DFT results

Calculations on Im-3m Nb(100) on Pna21 ZnGeN2(010) with r²SCAN+rVV10 (remark: this method failed a lab check: work of separation) yield a W_sep of 3.28 J/m².